DFT-r2SCAN run on hexagonal LaPd6Sn4 (#187) finished: average Bader volume of La = 22.8 Å3, average Bader volume of Pd = 19.4 Å3, average Bader volume of Sn = 18.9 Å3
DFT-r2SCAN run on orthorhombic GeRuSe (#31) finished: average Bader volume of Ge = 16.4 Å3, average Bader volume of Ru = 16.2 Å3, average Bader volume of Se = 19.4 Å3
DFT-r2SCAN run on monoclinic Ba2AuSn (#11) finished: average Bader volume of Ba = 32.2 Å3, average Bader volume of Au = 39.5 Å3, average Bader volume of Sn = 45.0 Å3
DFT-r2SCAN run on orthorhombic HfCo6Ga5 (#65) finished: average Bader volume of Hf = 12.1 Å3, average Bader volume of Co = 12.6 Å3, average Bader volume of Ga = 12.1 Å3
r²SCAN+rVV10 run on monoclinic C6H4ClN3O5 (#14) finished: average Bader volume of C = 8.4 Å3, average Bader volume of H = 5.6 Å3, average Bader volume of O = 15.6 Å3, average Bader volume of N = 9.4 Å3, average Bader volume of Cl = 28.6 Å3
DFT-r2SCAN run on cubic TaRhCuGa (#216) finished: average Bader volume of Ta = 13.7 Å3, average Bader volume of Rh = 18.2 Å3, average Bader volume of Cu = 12.4 Å3, average Bader volume of Ga = 13.1 Å3
r²SCAN+U run on MgMnO(PO4) (Cc) finished: average Bader volume of Mg = 5.2 Å3, average Bader volume of Mn = 8.0 Å3, average Bader volume of P = 2.8 Å3, average Bader volume of O = 14.2 Å3
DFT-r2SCAN run on RuRh5 (Cmmm) finished: average Bader volume of Ru = 13.3 Å3, average Bader volume of Rh = 13.7 Å3